an O vacancy near the interface of SiO2 on Si-strained Si0.5Ge0.5(001) (5.7 Å into the amorphous SiO2 from interface 1, total charge 0, reaction: Si-Si + HF → Si-F + H-Si) was studied in HISS (remark: one path at one site in one model; not checked against measurements), where its Ea,rev equals 4.36 eV.
Within LDA, Ca-doped wurtzite ZnS with Ca on 16.7% of cation sites (stress-free, one quasi-random Zn40Ca8S48 cell, uniform polarization reversal through the layered hexagonal structure) (remark: the same calculation in r2SCAN+rVV10 missed its lab check; real films switch at far lower fields) is found to have an intrinsic coercive field from the maximum slope of the switching path, forward of 29.1 MV/cm and a theoretical intrinsic coercivity from the steepest slope of the polarization-reversal path, backward of 31.0 MV/cm.
Within r²SCAN+rVV10, the reaction Y* + 3 F* + H2(g) → Y vacancy + YHF2(g) + HF(g) at a top Y atom (originally bonded to 3 O and 3 F) on fluorinated bixbyite Y2O3(111), with 3.1 F per nm² (1.94 nm² cell) (remark: this method missed its lab check on which materials etch) is found to have an overall reaction energy per atom removed of 11.14 eV.
Within rev-vdW-DF2, an ordered monolayer of the thiol C7H8S (R-SH → RS* + H*, R = benzyl, H* on a surface anion) on adsorbate-free α-Al2O3(0001) (5.11 molecules per nm², 2 per cell) (remark: this kind of calculation missed its lab check; such tilts were far too large) is found to have an average tilt of the tails away from the perpendicular to the surface of 10.5 degrees.
Within r²SCAN on HSE06 geometries, interstitial W in zinc-blende GaAs in F-43m (charge +2, spin 1, about C3v symmetry, nucleus: Ga with 4 As at 2.40 to 2.55 Å and 1 W at 2.56 Å, 2.56 Å from the atom with the most spin) (remark: the isotropic part lacks core polarization; in a test radical the isotropic part was over 25% off the all-electron value) is found to have a gallium-69 contact hyperfine constant of -44.4 MHz and a Ga-69 dipolar hyperfine constant A_dip (A∥ = A_iso + 2A_dip) of -0.86 MHz.
Within r²SCAN+rVV10, Mg_2 cluster on the bare buckled-dimer Si(100) surface in its p(2×2) cell (unreacted with the surface) (remark: this method missed its lab check) is found to have an energy of the non-flat (heaped or upright) geometry referenced to the flat-lying geometry of 1.79 eV.
The reaction F* + H* → HF(g) (recombinative desorption) at facing atoms of two dimer rows (Si-F and Ge-H) on otherwise unpassivated Si(001)-(2×1) (2.36 nm² cell) was studied in r²SCAN+rVV10 (remark: a bare dimer is flat rather than buckled in some state; a state with two lone dangling bonds may have a lower, spin-polarized form), where its difference in zero-point energy between the separated products and the reactant state (products minus reactant) equals -0.04 eV.
the gas-phase reaction Mo(MeCp)(CO)2(NO) + Si(NH2)4 → Mo(NHSi(NH2)3)(CO)2(NO) + MeCpH (second reactant: a molecular model of an amino group; surface modeled: silicon nitride; MeCpH: 1-methylcyclopentadiene) was studied in PW6B95-D3(BJ)//ωB97X-D3(BJ) (remark: not checked against measurements; the new group bends back onto the metal, which a surface may not allow), where its ΔH_rxn at 298 K equals 103.3 kJ mol⁻¹.